First-principles data

[DFT (r2SCAN)] PbCd3Ti4O12 (lead cadmium titanium oxide) in R-3, No. 148: D_calc = 5.95 g/cm^3, E_hull (compound itself excluded from the hull) = 8 meV per atom, cohesive energy E_c = 5.48 eV/atom
[DFT (PBEsol)] Zr3TaN4 (zirconium tantalum nitride) in P4/mmm, No. 123: D_calc = 9.28 g/cm^3, E_hull (compound itself excluded from the hull) = 83 meV per atom, density of states at the Fermi level = 0.35 per eV per atom
[DFT (r2SCAN)] MoFeP (molybdenum iron phosphide) in P-62m, No. 189: D_calc = 8.29 g/cm^3, E_hull (compound itself excluded from the hull) = 39 meV per atom, density of states at the Fermi level = 0.73 per eV per atom
[DFT (r2SCAN)] Pt3Sb2 (platinum antimonide) in Ibam, No. 72: D_calc = 14.25 g/cm^3, E_hull (compound itself excluded from the hull) = 8 meV per atom, cohesive energy E_c = 4.81 eV/atom, density of states at the Fermi level = 0.25 per eV per atom
[DFT (r2SCAN)] Ba4Sr3LaIr4Ta4O24 in P-43m: D_calc = 8.89 g/cm^3, E_hull (compound itself excluded from the hull) = 105 meV per atom, cohesive energy E_c = 6.30 eV/atom, density of states at the Fermi level = 0.26 per eV per atom
[DFT (r2SCAN)] Ca5Lu5Co2Ni14GaSi3 in P-1, No. 2: D_calc = 7.95 g/cm^3, E_hull (compound itself excluded from the hull) = 89 meV per atom, cohesive energy E_c = 4.51 eV/atom, density of states at the Fermi level = 0.57 per eV per atom
[hybrid DFT (HSE06)] CuMn15Se15Br in Cm, No. 8: D_calc = 4.33 g/cm^3, E_hull (compound itself excluded from the hull) = 25 meV per atom
[r²SCAN+rVV10] Mg5N3 in Cmcm: D_calc = 2.47 g/cm^3, E_hull (compound itself excluded from the hull) = 119 meV per atom, cohesive energy E_c = 3.71 eV/atom, density of states at the Fermi level = 0.16 per eV per atom
[r²SCAN+rVV10] Sc5Te4Se4 in C2/m: D_calc = 4.94 g/cm^3, cohesive energy E_c = 4.79 eV/atom, density of states at the Fermi level = 0.108 per eV per atom
[DFT (r2SCAN)] Zr2Tl2C (zirconium thallium carbide) in P-3m1, No. 164: D_calc = 10.04 g/cm^3, cohesive energy E_c = 5.14 eV/atom, density of states at the Fermi level = 0.345 per eV per atom
[DFT (PBEsol)] Cu2Sc2O5 (copper scandium oxide) in Pna2_1, No. 33: D_calc = 4.94 g/cm^3, E_hull (compound itself excluded from the hull) = 69 meV per atom
[r²SCAN+rVV10] LiAcMo6Se6S2 in P1, No. 1: D_calc = 6.93 g/cm^3, E_hull (compound itself excluded from the hull) = 3 meV per atom, cohesive energy E_c = 4.99 eV/atom
[DFT (r2SCAN)] ordered W0.5Mo0.5O3 in P-6, No. 174: D_calc = 5.07 g/cm^3, E_hull (compound itself excluded from the hull) = 86 meV per atom, cohesive energy E_c = 5.94 eV/atom
[DFT (r2SCAN)] Lu3Zr2N2 in P-3m1: D_calc = 9.40 g/cm^3, cohesive energy E_c = 5.98 eV/atom, density of states at the Fermi level = 0.386 per eV per atom
[DFT (r2SCAN)] HfNb3Se2 (hafnium niobium selenide) in Cm, No. 8: D_calc = 8.43 g/cm^3, E_hull (compound itself excluded from the hull) = 39 meV per atom, cohesive energy E_c = 5.86 eV/atom, density of states at the Fermi level = 0.34 per eV per atom
[r²SCAN+rVV10] InAl2Sb3 (indium aluminum antimonide) in P3m1, No. 156: D_calc = 4.78 g/cm^3, cohesive energy E_c = 3.30 eV/atom